DFT-r2SCAN predicts that Zr4PtCu3 [Pmm2] has a platinum electric field gradient (V_zz) of 31.1 ×10²¹ V/m² and an EFG asymmetry (Pt) of 0.33.

DFT-r2SCAN predicts that NbSc on a-SiO2 (remark: a learned potential made the glass; the effective work function missed its lab check) has a W_sep (unrelaxed) of 3.149 J/m2.

r²SCAN with spin–orbit coupling gives ZrCo2Al5 [I4/mmm] a magnetic anisotropy constant K of -0.035 MJ/m³.

r²SCAN with spin–orbit coupling predicts that Ni6RhPt [P4/mmm] has a magnetic anisotropy constant K of 2.34 MJ/m³, a MAE of 0.20 meV per magnetic atom, a μ₀H_a of 7.3 T, a magnetic hardness parameter of 2.13 and a BH_max limit of 128 kJ/m³.